Ta_Si in zinc blende GeSi was studied in DD-RSH-CAM, where its nearest-neighbour Ta–Si distance, charge state +1 equals 2.54 angstrom, its off-center distance of the Ta dopant, charge state +1 equals 2.19 angstrom, its nearest-neighbour Ta–Si distance, charge state 0 equals 2.52 angstrom, its off-center distance of the Ta dopant, charge state 0 equals 2.25 angstrom, its nearest-neighbour Ta–Si distance, charge state -1 equals 2.45 angstrom and its off-center distance of the Ta dopant, charge state -1 equals 2.29 angstrom.